{"compound": "N₂OSi₂", "space_group": "Cmc2₁", "system": "vacant Si site, charge -1, spin 1/2, about C1 symmetry, nucleus: Si with 1 O at 1.63 Å and 3 N at 1.71 to 1.74 Å, 1.71 Å from the atom with the most spin, the higher in isotropic coupling's size of 2 such", "method": "PBEsol on HSE06 geometries", "remark": "this charge is never the stable one", "local spin population from Voronoi analysis [electrons]": 0.003}